Task: estimate the r2SCAN ΔSCF on HSE06 geometries result for the mean line of the regular Hf atoms inside the amorphous HfSiO4 in a stack of HfSiO4-covered Si(001) (remark: one small model of the interface).
Answer: difference of the Hf 4f binding energy from that of gaseous HfF4 (the solid's counted from the valence band maximum of Si, and the gas's from the vacuum level) -7.96 eV

Q: What does r2SCAN ΔSCF give for a Hf atom (bonded to 6 O at 2.00 to 2.23 Å; 3.0 Å into the monoclinic HfO2(010) from the electrode's outer plane) in a stack of monoclinic HfO2(010) between Pt(111) electrodes (remark: atoms' shifts narrowly missed their lab check; one small model of the interface; the oxide's binding energies are probably too high)?
A: The offset of the solid's Fermi-referenced Hf 4f binding energy from the vacuum-referenced Hf 4f ionization energy of gaseous HfF4 is -9.19 eV.

Task: estimate the LAK ΔSCF on r2SCAN geometries result for a Hf atom (bonded to 6 O at 1.99 to 2.24 Å and 1 Cl at 2.90 Å; bonded to the added Cl; 3.0 Å into the amorphous HfO2 from the electrode's outer plane) at Cl on N's site (in the electrode's outer plane) in a stack of TiN(001)/amorphous HfO2/TiN(001) with an excess of 5.2 O atoms nm⁻² (remark: atoms' shifts narrowly missed their lab check; one small model of the interface; the stack has a lower, rebuilt form; includes a wider rearrangement of the stack; atoms move off their sites; the oxide's binding energies are probably too high).
Answer: offset of the solid's Fermi-referenced Hf 4f binding energy from the vacuum-referenced Hf 4f ionization energy of gaseous HfF4 -8.28 eV

Task: estimate the r2SCAN ΔSCF result for a Hf atom (bonded to 6 O at 1.99 to 2.11 Å; 2.9 Å into the monoclinic HfO2(010) from the electrode's outer plane) in a stack of W(110)/monoclinic HfO2(010)/W(110) with an excess of 5.6 O atoms nm⁻² (remark: atoms' shifts narrowly missed their lab check; one small model of the interface; a final state screened by an electron from the metal, up to 1 eV under the poorly screened one; the oxide's binding energies are probably too high).
Answer: offset of the solid's Fermi-referenced Hf 4f binding energy from the vacuum-referenced Hf 4f ionization energy of gaseous HfF4 -8.44 eV

Q: What does r2SCAN ΔSCF give for a Hf atom (bonded to 5 O at 2.03 to 2.35 Å and 1 Al at 3.03 Å; bonded to the added O; 2.6 Å into the monoclinic HfO2(001) from the electrode's outer plane) at interstitial O (2.1 Å into the monoclinic HfO2(001) from the electrode's outer plane) in a stack of monoclinic HfO2(001) slab confined between the (001) faces of two Ti3AlC electrodes (remark: atoms' shifts narrowly missed their lab check; one small model of the interface; includes a wider rearrangement of the stack; the stack's own moments are left out; a final state screened by an electron from the metal, up to 1 eV under the poorly screened one; the oxide's binding energies are probably too high)?
A: The offset of the solid's Fermi-referenced Hf 4f binding energy from the vacuum-referenced Hf 4f ionization energy of gaseous HfF4 is -8.91 eV.

Task: estimate the LAK ΔSCF on r2SCAN geometries result for a Hf atom (bonded to 4 O at 1.96 to 2.29 Å and 1 Ta at 3.16 Å; 3.0 Å into the monoclinic HfO2(001) from the electrode's outer plane) in a stack of monoclinic HfO2(001) slab confined between the (001) faces of two TaN electrodes (remark: atoms' shifts narrowly missed their lab check; one small model of the interface; the stack has a lower, rebuilt form; a final state screened by an electron from the metal, up to 1 eV under the poorly screened one; the oxide's binding energies are probably too high).
Answer: offset of the solid's Fermi-referenced Hf 4f binding energy from the vacuum-referenced Hf 4f ionization energy of gaseous HfF4 -8.50 eV

Q: What does LAK ΔSCF on r2SCAN geometries give for a Hf atom (bonded to 7 O at 2.04 to 2.57 Å; 2.9 Å into the amorphous HfO2 from the electrode's outer plane) in a stack of amorphous HfO2 and amorphous SiO2 between TiN(001) electrodes with 1.7 more O per nm² (remark: atoms' shifts narrowly missed their lab check; one small model of the interface; a final state screened by an electron from the metal, up to 1 eV under the poorly screened one; the oxide's binding energies are probably too high)?
A: The offset of the solid's Fermi-referenced Hf 4f binding energy from the vacuum-referenced Hf 4f ionization energy of gaseous HfF4 is -7.82 eV.